First-principles data

[r2SCAN] hafnium lead carbide (Hf4PbC3) (P63/mmc): magnetic moment = 0.00 μB per atom